{"formula": "Zr3TaC2", "sg": "Pm", "xc": "OFR2", "remark": "doubtful: the cells may differ in a second way, such as a distortion that only some of them made, so their differences needn't come from the stated change", "energy difference ΔE with respect to the P-3m1 ordered configuration [meV per atom]": 0.269}
{"formula": "MnFe", "sg": "P6mm, No. 183", "xc": "r2SCAN meta-GGA", "remark": "doubtful: the cells may be in different spin or electronic states, so their differences needn't come from the stated change", "energy difference ΔE with respect to the P-3m1 ordered configuration [meV per atom]": -416.3}